First-principles data

1. Nb1 O4 V1 (P2₁/c): r2SCAN+U E_f -2.81 eV per atom
2. TiHg (P4/mmm): r2SCAN E_f -0.12 eV per atom
3. FeCo5Ga6 (Immm): r2SCAN E_f -0.14 eV per atom
4. Ca1 N2 Zr1 (R-3m): LDA E_f -1.88 eV per atom
5. As2 Ge3 P1 (C2/m): r2SCAN E_f -0.04 eV per atom
6. Bi1 S6 Y3 (P2₁/m): r2SCAN E_f -1.89 eV per atom
7. Zr5Ir3 (P63/mcm): r2SCAN E_f -0.81 eV per atom
8. Mg15Hf48ZnN16 (Fmm2): r2SCAN E_f -0.75 eV per atom
9. CaMoO3 (Pnma): HSE06 E_f -2.43 eV per atom [experiment: formation enthalpy = -299.4 kcal/mol, or -2.597 eV/atom (298 K)]
10. Al2 Ca5 Sb6 (Pbam): HSE06 E_f -0.90 eV per atom
11. gamma-brass Cu₅Zn₈: PBEsol E_f -0.12 eV per atom [experiment: formation enthalpy = -0.126 eV/atom (298 K)]
12. Ba1 In2 Mg2 (I4/mmm): r2SCAN+rVV10 E_f -0.42 eV per atom
13. TaPd5Au2 (I4/mmm): r2SCAN E_f -0.34 eV per atom
14. NaF (sodium fluoride) (F-43m): r2SCAN E_f -2.81 eV per atom [experiment: NaF (NaCl structure, Fm-3m): formation enthalpy = -136.3 kcal/mol, or -2.955 eV/atom (298 K)]
15. Ge1 Mg1 Zn1 (P4/nmm): r2SCAN+rVV10 E_f -0.12 eV per atom
16. Ge1 N2 Y3 (P6₃/mmc): r2SCAN E_f -1.53 eV per atom
17. Nb3 P4 Zr1 (Pm-3m), no spin: r2SCAN E_f -0.89 eV per atom
18. O26 Si4 Sr3 Ta6 (P-62m): HSE06 E_f -3.06 eV per atom
19. Mn3 Mo1 Ni12 (P4/mmm): r2SCAN E_f -0.15 eV per atom
20. In1 Lu3 O1 (Pm-3m): r2SCAN E_f -1.45 eV per atom
21. SrPd2Sb (Pnma): r2SCAN E_f -0.84 eV per atom
22. CaLa2Bi2 (P4/mbm): r2SCAN E_f -1.08 eV per atom
23. Li8 Mg7 Mo1 O16 Rb8 (P1): r2SCAN E_f -1.99 eV per atom
24. spinel LiTi₂O₄ (Fd-3m): r2SCAN E_f -3.10 eV per atom
25. Cu1 Mn1 S4 Ti1 (Imma): r2SCAN E_f -1.08 eV per atom
26. O12 W2 Y5 (C2/m): r2SCAN+U+rVV10 E_f -3.39 eV per atom
27. Al1 B1 Sc3 (Pm-3m): r2SCAN E_f -0.34 eV per atom
28. Y2CuS (Cmcm): r2SCAN+rVV10 E_f -1.29 eV per atom
29. Fe1 Pt1 Sb4 (P2₁/c): r2SCAN E_f -0.21 eV per atom
30. Ba1 Ca1 O9 P2 V1 (P2₁/c): r2SCAN+U E_f -2.99 eV per atom
31. Cr2 O12 Ta3 (P2/c): r2SCAN E_f -2.42 eV per atom
32. Nb1 Sn1 Te6 (C2/m): r2SCAN+rVV10 E_f -0.26 eV per atom